compound	symmetry	case	theory	remark	result
heavily titanium-doped ZnO (P63mc, 6.25% of the zinc replaced, 2.6×10²¹ dopant atoms/cm³)	-	periodic array of neutral dopants, at the undoped r2SCAN lattice, site symmetry m	r2SCAN	the same calculation in HSE06 missed its lab check; another form is close in energy, and other methods may prefer it	SOC-induced change in the optical effective mass (undoped host, rigid-band approximation, same electron concentration) 0.0 %
amorphous InGaZnO4 with 6.9 OH per nm²	-	band of the In-O stretch of OH bonded to Ga and In (mixed with the Ga-O stretch of OH bonded to Ga and In; one mode per cell) at the reacting site before the step O-H* + O-AlMe2* → (O)2AlMe* + CH4 (earlier: AlMe3 monomer binds at O-H and loses Me as CH4), 1.2 nm² cell	PBEsol	such values missed their lab check in r2SCAN+rVV10; one small patch, and a learned potential made the glass; less sure, as it couples to atoms that were held	vibrational frequency in the harmonic approximation 447 cm⁻¹
unsupported 6-cation-layer (100) slab cleaved from ferroelectric o-ZrO2 (Pca21)	-	polar axis c, 1×2 cell, bare, doped with 1 Hf for Zr per 51 Å² cell, dopants in the outermost cation layer	one-shot HSE06 on r2SCAN+rVV10 orbitals and geometries	not checked against measurements; the doped film is only metastable	solution energy (taking up monoclinic HfO2 and giving off monoclinic ZrO2) 0.085 eV per Hf
reactant complex of the gas-phase abstraction Ti(N(CH3)2)2Cl2 + O → Ti(CH3NCH2)(N(CH3)2)Cl2 + OH	-	triplet	ωB97M-V//ωB97X-D3(BJ)	not checked against measurements	H(298 K) − ΣH(free reactants, 298 K) -306.9 kJ/mol
hydroxylated monoclinic HfO2(001), with 7.6 bridging OH per nm², then modified (OH replaced by Br: 5.7 per nm²)	-	recoil ejection of HfBr from the surface, kick along the outward normal to the group HfBr as a whole with ligands that it shared with its neighbours, which has 4 Hf-O, 1 Hf-Br and 1 Br-Hf bonds to the surface and whose Hf lies 2.67 Å below the highest atom, 1.06 nm² cell at 0 K	r2SCAN molecular dynamics	not checked against measurements; it's so stretched that it may come apart	estimated residual outward kinetic energy of HfBr2O after escape, for a recoil energy of 26.53 eV 9.78 eV
Au	Fm-3m	substitutional Rh	optB86b-vdW on r2SCAN geometries	not checked against measurements	dissolution energy of Rh, referenced to bulk Rh 0.35 eV
wurtzite AlN	P6_3mc	Ga at the Al position paired with interstitial N, charge +1, spin 1, about Cs symmetry, nucleus: N with 1 N at 1.27 Å and 2 Al at 1.88 Å, part of the defect, 1.27 Å from the atom with the most spin	HSE06	-	smallest-magnitude principal value of the ¹⁴N hyperfine tensor 8.25 MHz; ¹⁴N HFC principal value Aii (second largest in magnitude) -12.5 MHz; largest-magnitude principal component of the nitrogen-14 hyperfine interaction 34.3 MHz; core-polarization contribution to the ¹⁴N isotropic hyperfine coupling constant -21.8 MHz
elementary step H2* → 2H* on Mo(321) in the presence of 2.4 acac* per nm²	-	1.67 nm² cell, acac: acetylacetonate	r2SCAN+rVV10//rev-vdW-DF2	the same calculation in rev-vdW-DF2 missed its lab check on clean surfaces' barriers; it may split as it lands	activation energy (Ea) relative to the adsorbed reactant state 0.04 eV
MgZnO2 (Pmc21) with Ce on 6.25% of the Zn sites (1.3×10²¹ cm⁻³)	-	ordered alloy, periodic array of neutral dopants, at the undoped r2SCAN lattice, no spin-orbit coupling	HSE06 on r2SCAN geometries	this method missed its lab check	rigid-band blue shift of the absorption edge of the undoped host at the same electron density 1.117 eV; optical effective mass of the undoped host in the rigid-band approximation at the same electron concentration 0.488 m_e; rigid-band unscreened plasma energy of the pristine host at equal electron density 1.93 eV
Cu(111) (clean surface)	-	O atom (bonded to H and C, and to Cu of the surface) of intact adsorbed tBuOH, coverage 1.14 per nm²	PBEsol ΔSCF on r2SCAN+rVV10 geometries	its lab check passed, but had no case like this	O 1s binding energy (referenced to the Fermi level, calibrated to one measured line) 532.66 eV
CH2CHC on the (100) surface of iridium	-	-	r2SCAN+rVV10//rev-vdW-DF2	the same calculation in rev-vdW-DF2 missed its lab check	E_f (vs. CH4(g), H2(g)) 2.28 eV
the reactant complex of the gas-phase ligand exchange SnHCl3 + BH3 → SnH2Cl2 + BH2Cl	-	singlet	PW6B95-D3(BJ)//ωB97X-D3(BJ)	not checked against measurements	H(298 K) − ΣH(free reactants, 298 K) -52.6 kJ/mol
α-AlF3(01-12), six-coordinated site	-	reaction AlBr* + F* + HBr(g) → AlBr2* + HF(g) at a top Al atom (originally bonded to 6 F), 1.92 nm² cell	HSE06-D3(BJ)//r2SCAN+rVV10	not checked against measurements; a state may be metastable	reaction energy of ligand uptake 0.76 eV
CuInP2Se6 monolayer with the CuInP2S6 prototype structure	-	at +4% biaxial strain, relaxed from a polar start, dipole pointing up	LDA	the same calculation in r2SCAN+rVV10 missed its lab check	mobile-ion displacement above the layer middle 1.302 Å
the reaction TaH2Cp2* → TaHCp2* + H* on N-terminated ε-TaN(10-11)	-	-	harmonic transition-state theory on optB88-vdW//rev-vdW-DF2	the same calculation in rev-vdW-DF2 missed its lab check on barriers; an adsorbate's ring lies on the surface, and has nearly left its metal	decadic logarithm of the forward rate coefficient in s⁻¹ at 200 °C 11.3; decadic logarithm of the forward rate coefficient in s⁻¹ at 300 °C 11.7; decadic logarithm of the forward rate coefficient in s⁻¹ at 400 °C 11.9; log10 of the site-normalized backward rate constant in s⁻¹ at unit coverages, 300 °C 5.6
amorphous indium gallium zinc oxide (In:Ga:Zn = 4:1:1 in atomic ratio) with interstitial oxygen	-	at a site where it rests at charge 0 as a peroxide ion, with O bonded to Ga at 2.00 Å, In at 2.26 Å, Zn at 2.30 Å, and O bonded to Zn at 1.99 Å, Ga at 2.03 Å, In at 2.28 Å	HISS	a learned potential made the glass; not checked against measurements, and a related check on crystals missed; a single hole may be bound too weakly; one site in one model; includes a lasting rearrangement of the glass	effective U of the defect 0.20 eV
Si(100)-(2×1), with one H on each dimer atom	-	etch step (*Si)SiI3 + I2(g) → *SiI + SiI4(g) (I2 breaking the last Si-Si back bond; once the site has reacted with 2 HI), 1.18 nm² cell	HSE06-D3(BJ)//r2SCAN+rVV10	not checked against measurements; may include the relief of strain in an etched pit	relative energy of the separated products (separated reactants = 0) -1.17 eV
amorphous mixed oxide of indium, gallium and zinc in the atomic proportions 2:1:3	-	O atom (bonded to 2 In and 2 Zn; 2.97 Å from the defect) at an O vacancy holding one H (charge +1; as H on metal; the missing O was bonded to 4 In; nearest metals In at 2.1 Å, In at 2.2 Å, In at 2.4 Å, In at 2.7 Å and Zn at 3.0 Å)	LAK on r2SCAN geometries	such values missed their lab check; a learned potential made the glass	oxygen-17 quadrupolar coupling C_Q -3.46 MHz
Al3Ir	P63/mmc	free-standing 0.85 nm thick (11-20) film, 4 atomic layers, 300 K, current along [0001]	PBEsol on rescaled r2SCAN geometries	not checked against measurements	ballistic-limit G/W 3.14 G₀/nm; G_ballistic/A 0.285 ×10¹⁵ S/m²; ratio of ballistic conductance per cross-sectional area to that of the bulk 0.727; conductivity relative to bulk at the same constant relaxation time 0.530
β-Ga2O3	C2/m	P at the O position, on the O site with 4 Ga neighbours at a mean 2.01 Å, and after taking an electron on the O site with 3 Ga neighbours at a mean 1.87 Å, net spin 0 μB at charge +7 and 1 μB at charge +6	HSE06	it has rearranged away from the named sites; the same atoms are lower as another defect; one charge is never the lowest (negative U); an unsure charge correction; one vibration describes it poorly; from an extrapolated curve; such barriers missed their lab check, and real ones can be far lower	classical electron capture barrier at charge +7 from the configuration coordinate diagram 0.01 eV; Marcus barrier for electron capture in charge state +7 0.00 eV
TiTaN2	I4_1/amd	interstitial Cd diffusion, an ordered alloy	optB86b-vdW on r2SCAN geometries	not checked against measurements	migration energy along [100] 1.21 eV; migration barrier in all three dimensions 1.55 eV; formation energy of the highest transition state for Cd migration, referenced to bulk Cd 13.36 eV; relative energy of the true interstitial configuration, referenced to the most stable configuration with the atom on a host site 0.24 eV; interstitial migration energy Em along a path that never takes a substitutional site 1.31 eV
reaction TiCpCl* → TiCl* + (Cp)* on Si/Ti-terminated Ti5Si3(0001)	-	-	RPBE//rev-vdW-DF2	the program warned about an electronic state; the saddle has no imaginary mode on a rigid slab	activation energy (Ea) relative to the adsorbed reactant state 0.85 eV
amorphous indium-gallium oxide (2:1 In:Ga)	-	O atom (bonded to 3 In; 2.94 Å from the defect) at an O vacancy holding one H (charge +1; as H on metal; the missing O was bonded to 2 In and 1 Ga; nearest metals Ga at 1.9 Å, In at 2.1 Å, In at 2.4 Å, Ga at 3.0 Å and In at 3.1 Å)	LAK on r2SCAN geometries	such values missed their lab check; a learned potential made the glass	oxygen-17 quadrupolar coupling C_Q 5.86 MHz
amorphous In-Ga-Zn oxide (In:Ga:Zn = 1:1:2)	-	O atom (bonded to 1 Ga and 2 Zn; 3.35 Å from the defect) at interstitial H (charge -1; as H on metal; nearest metals Zn at 1.6 Å, Ga at 1.8 Å, Zn at 2.9 Å, Ga at 3.0 Å and Ga at 3.3 Å)	LAK on r2SCAN geometries	such values missed their lab check; a learned potential made the glass; usually not the lowest form at this charge; includes a lasting rearrangement of the glass	oxygen-17 quadrupolar coupling C_Q -3.47 MHz